Task: estimate the HSE result for the (110) face of cubic Ti3Ru (Fm-3m) (11.0 Å film) (remark: doubtful: the cells may be in different spin or electronic states, so their differences needn't come from the stated change).
Answer: WF 4.04 eV

Q: What does HSEsol give for Ag substituting for Mo (site 2 of 3) in Nb2W2Mo3C7 (P3m1) (16.7% Ag)?
A: The density of states within about 0.4 eV of the Fermi energy is 0.254 states/eV per atom.

Q: What does r2SCAN+rVV10 give for Be3HgTe2S2 (Cmm2)?
A: The directionally averaged hole effective mass (harmonic mean) is 0.262 mₑ and the mixing energy relative to Be3HgTe4 and Be3HgS4 in the P-43m structure is 77.30 meV per atom.

Task: estimate the r2SCAN0 result for calcium substituting for scandium in monoclinic KScTi2O6 (C2/c) (1 in 4) (remark: doubtful).
Answer: computed widest band gap in the vicinity of the Fermi level 3.040 eV

Q: What does PET-OMat-S (machine-learned potential) give for a neutral Ar interstitial in AgGaSe2 (P-4m2) (32-atom cell, from the pure elements)?
A: The energy of formation is 2.68 eV.

Task: estimate the HSE result for trigonal Al4P2AsSb (P3m1).
Answer: computed smallest valence-to-conduction band gap at the same k-point 1.130 eV

Task: estimate the r²SCAN result for rhombohedral HgB2SnO6 (R-3).
Answer: volume 11.1 A^3/atom

Task: estimate the AM05 result for tetragonal SrLa2 (I4/mmm).
Answer: volume 40.2 A^3/atom

Task: estimate the PET-OMAD-S (machine-learned potential) result for the (110) face of cubic SrCaPtAu (F-43m) (5.1 Å film).
Answer: γ_surf 0.48 J m⁻²

Q: What does rev-vdW-DF2 give for a neutral zinc vacancy in triclinic Rb2SnZn2Te4 (P-1) (27-atom cell)?
A: The computed widest band gap in the vicinity of the Fermi level is 0.849 eV and the computed occupied-unoccupied gap is 0.000 eV.

Q: What does HSE03 give for neutral antisite rhodium on the aluminum sublattice (site 1 of 2) in tetragonal RhNiAl2 (P4/mmm) (24-atom cell) (remark: doubtful: the average over energy may be far from the value at the Fermi level itself, and can even change the other way)?
A: The density of states within about 0.4 eV of the Fermi energy is 0.386 states/eV per atom.

Task: estimate the HSE result for the (100) surface of Cu2SiSeTe2 (Cmc21) (12.2 Å film).
Answer: computed electronic band gap 1.41 eV